DFT results

Crystal & Space group & Theory & Volume per atom [Å3/atom] \\
\hline
K$_{2}$CrTe$_{2}$ & C2/m & r2SCAN & 36 \\